Simulation summary

Q: What does HSE03 give for RhNb(001) [P2/m, #10] (11.3 Å slab)?
A: The density of states within about 0.2 eV of the Fermi level is 0.633 states/eV per atom.

Q: What does DFT-PBEsol give for FeNb8(010) [Fmmm, #69] (19.4 Å slab)?
A: The density of states within about 0.2 eV of the Fermi level is 0.973 states/eV per atom.

Task: estimate the r2SCAN+rVV10 result for AlFe(001) [Imma, #74] (16.3 Å slab) (remark: doubtful: the cells may differ in a second way, such as a distortion that only some of them made, so their differences needn't come from the stated change).
Answer: density of states within about 0.2 eV of the Fermi level 0.477 states/eV per atom

Q: What does HSE06+D3(BJ) give for a nanosheet of Mo3TaS4Se4 [Pm, #6] (2L)?
A: The density of states within about 0.2 eV of the Fermi level is 0.187 states/eV per atom.